DFT results

full-Heusler Co2FeAl(111)/trigonal CaO2H2(0001) junction by r2SCAN+rVV10 (remark: this method failed a lab check: work of separation) -> interface separation energy 0.986 J m-2
bilayer with PtSeTe on top of MoTeS by r2SCAN+rVV10 with HSE06 band edges (remark: unreliable, as it has next to no gap) -> conduction band offset Ec(top layer) − Ec(bottom layer) 0.846 eV